Computed values

We ran LAK on r2SCAN geometries on an In atom (bonded to 5 O; 3.99 Å from the defect) at interstitial H (charge +1; as a hydroxyl; nearest metals Ga at 2.5 Å, Zn at 2.6 Å, In at 2.7 Å, In at 2.9 Å and In at 3.1 Å) in amorphous indium gallium zinc oxide with an atomic ratio of In:Ga:Zn = 3:1:1 (remark: such values missed their lab check, which had only other elements; a learned potential made the glass) and found that its quadrupole coupling C_Q of ¹¹⁵In is 311 MHz.
We ran RPBE on r2SCAN geometries on one impact of a neutral 5 eV H atom on amorphous SiO₂ slab bearing 1.4 free OH groups per square nanometer (incident along the normal, on a line that passes 0.34 Å from O 0.6 Å below the top and 1.46 Å from Si 1.2 Å below the top, slab at 0 K, at the moment of the greatest force on the projectile) (remark: not checked against measurements; one trajectory, not a mean; a learned potential made the glass) and found that its potential energy (relative to the slab at rest and the projectile far away) is 3.88 eV.
When a Mo atom (bonded to 5 Cl) of intact adsorbed MoCl5 on Mo(110)-(2×1) with 0.5 ML of O in threefold hollow sites (adsorption density 0.89 nm⁻²) is calculated with r2SCAN+rVV10 (remark: partly dissociated, with a bond stretched by over 18%; at best metastable, as a reacted form is lower), the shortest bond length Mo-Cl is 2.23 Å, the longest bond length Mo-Cl is 2.66 Å and the height above the adsorbate-free surface's top heavy atom is 3.0 Å.
We ran ωB97M-V/SMD//B3LYP-D4 with no outer waters on [Fe(C₃H₃O₄)(H₂O)₅]²⁺ in aqueous solution (octahedral, sextet, ligand bound by 1 carboxyl O, protonated at carboxyl O; ligand, in any protonation state: malonate) and found that its HOMO energy is -11.117 eV, its LUMO energy (may be a diffuse state) is -2.124 eV, its continuum solvation energy is -921.2 kJ/mol and its dipole moment (about the center of mass) is 16.93 D.
When the gas-phase ion-pair formation e⁻ + Si(NH2)(NMe2)2 → Si(NMe2)2⁺ + NH2⁻ + e⁻ is calculated with B2GP-PLYP-D3(BJ)//ωB97X-D3(BJ) (remark: not checked against measurements), the thermochemical threshold energy at 0 K is 9.22 eV.
We ran HSE06 on amorphous InGaZnO₄ with one O atom replaced by F (oxygen site, original nearest neighbors: Ga 1.91 Å, In 2.14 Å, In 2.26 Å, In 2.33 Å) (remark: a learned potential made the glass; not checked against measurements; one site in one model) and found that its reaction energy of filling the O vacancy (negative if favourable) (from ½F2, charge 0 when empty and +1 when filled, Fermi level at the conduction band minimum) is -5.02 eV and its reaction energy of filling the O vacancy (negative if favourable) (from ½F2, charge +2 when empty and +1 when filled, Fermi level at the conduction band minimum) is -4.83 eV.
When the reaction Zr(OCH3)3* + F* + Si(CH3)3(OCH3)(g) → Zr(OCH3)4* + SiF(CH3)3(g) at a top Zr atom (originally bonded to already come out onto the surface, 6.4 Å from its site, and has 6 F) on fluorinated m-ZrO₂(1̄11) with 18.0 F/nm² (reconstructed surface, 1.33 nm² cell) is calculated with RPBE//r2SCAN+rVV10 (remark: not checked against measurements; includes a rearrangement of the surface; the surface has many rebuilt forms, and lower ones may exist; the surface is metastable, as it has a lower form), the reaction energy of the ligand's uptake is -1.37 eV.
We ran ωB97M-V//r2SCAN+rVV10 on dicobalt hexacarbonyl tert-butylacetylene adsorbed on hydroxylated bixbyite Y2O3(111), with 3.1 bridging OH per nm² (coverage 0.52 per nm², intact) (remark: not checked against measurements) and found that its adsorption energy (negative if bound) is -1.63 eV.